Q: What does r²SCAN with HSE06 band edges give for PtTe on AlGaAs2(001) (remark: this method failed its lab check)?
A: The electron barrier is 1.15 eV and the hole barrier is 0.59 eV.

Q: What does r²SCAN+rVV10 give for cubic ZrO$_{2}$(111) (distorted by relaxation)/cubic TaC(100) (remark: this method missed its lab check)?
A: The electronic permittivity of the film along the normal is 5.22.